First-principles data

When the (11-20) O6PbRaTe surface [P312] (11.0-Å-thick slab) is calculated with HSE12s, the computed energy gap is 3.5 eV. We ran r²SCAN+D3(BJ) on the neutral S_Hf defect in Hf2NbS10Zr2 [P-3m1] (periodic cell with 45 atoms) and found that its mean outward displacement of first-shell atoms from the defect site is -0.071 Å and its max. displacement of host atoms is 0.217 Å. We ran HLE17 on the (110) surface of ZrRhAs [F-43m] (8.5 Å film) and found that its ionization potential (IP) is 4.5 eV. We ran DFT-PBEsol on Se3Zr2 [R-3] and found that its E_form is -1.4 eV/atom. When the Pb_Ta defect (site 2 of 5) in NbTa11 [Cmmm] (4.55% Pb-doped) is calculated with DFT-PBEsol, the density of states within about 0.4 eV of the Fermi energy is 1.076 states/eV per atom. We ran DFT-HSE06 on a neutral Sc vacancy in ScCrO3 [Pnma] (40-atom cell, from the pure elements) (remark: not the ground state; doubtful: it includes the strain energy of another functional's geometry) and found that its ΔEf is 11.6 eV. We ran DFT-HSE06 on the O_C defect in AlCNNb [P3m1] (on 1 of 9 sublattice sites) and found that its ΔE_sub is -4.3 eV. We ran BEEF-vdW on AlNb5PtW [Pmm2] and found that its E_form is -0.2 eV/atom. When Cd2Cs3Pb2Rb [Pm] is calculated with PET-OMat-S (machine-learned potential), the mean atomic volume is 49 Å³/atom. We ran PET-MAD-S 1.6+D3(BJ) (machine-learned potential) on SiTi2 [P6_3/mmc] and found that its E_form is -0.7 eV/atom. We ran DFT-HSE06 on tungsten diarsenide [C2/m] and found that its density of states within about 0.4 eV of the Fermi energy is 0.258 states/eV per atom. When the Ga_Hg defect in Cu2HgS2SnTe2 [Fmm2] (on 1 of 4 sublattice sites) is calculated with DFT-PBEsol, the ΔE_sub is -0.5 eV. We ran MS1 on the (010) AlNaSe2 surface [C2/c] (13.2-Å-thick slab) and found that its ionization potential (IP) is 6.2 eV. When the (101) Ag7Cu3 surface [P4/mmm] (8.4-Å-thick slab) is calculated with DFT-PBEsol, the workfunction is 4.4 eV. When BaCu2GaSe4 [I-42m] is calculated with WC, the density of states within about 0.4 eV of the Fermi energy is 0.407 states/eV per atom. We ran DFT-r2SCAN on ordered Hf0.75Zr0.25Re2 [P3m1] and found that its computed energy gap is 0.0 eV.